Compound, Symmetry, Case, Functional, Volume [Å³ per atom]
titanium niobium silicide (TiNbSi4), F222, -3.6% uniaxial strain along [010], MACE-MPA-0 (machine-learned potential), 14.1